Simulation summary

With HSE, we obtain for Br_S (site 5 of 5) in Zn5MgS5Te (space group P3m1) (1 in 15) a computed largest energy gap near the Fermi level of 0.846 eV and a computed ε(lowest unoccupied) − ε(highest occupied) of 0.000 eV.